{"formula": "Ti35V", "sg": "P-6m2", "xc": "DFT-r2SCAN", "volume [Å³ per atom]": 17.2}